crystal	symmetry	functional	small-sphere absorption in water over the 400–700 nm range [μm²/μm³]	small-sphere absorption in water over the 700–1350 nm range [μm²/μm³]
cubic La3 Sn1	Pm-3m	r2SCAN	18	4.9
BaPdSnSi2	I4mm	r2SCAN	15	6.7
TaRu2P	Cmcm	r2SCAN	9.0	3.1
monoclinic Hf1 Rh2 Zr6	C2/m	r2SCAN	14	4.3
tetragonal Cr4 Mn1 V5	P4/mmm	r2SCAN	6.8	6.2
orthorhombic Ga3 Ti2 Zn3	Pmmm	r2SCAN	12	5.7
tetragonal Ba1 In2 Sn1 Zn1	I4mm	r2SCAN	11	4.8
monoclinic C1 Co1 Si2 V1 Y2	Cm	r2SCAN	14	4.7
rhombohedral Cu5 Ga1	R32	r2SCAN	23	2.2
tetragonal Au1 Ni3 Pt2	P4/mmm	r2SCAN	16	3.1
NbNiS2	P21/c	r²SCAN+rVV10	12	4.5
hexagonal Ga1 Sm1 Zn1	P6_3/mmc	r2SCAN	18	6.7